| crystal | space group | system | functional | energy relative to the unstrained cell [meV/atom] | mean in-plane stress, positive in tension [GPa] |
|---|---|---|---|---|---|
| BaSrNH | Cm | +2% equibiaxial strain in (010) | r²SCAN | 3.432 | 1.418 |
| In5AsSb4 | R3m | +3% equibiaxial strain in (0001) | PET-MAD-S 1.6 (machine-learned potential) | 16.73 | 2.587 |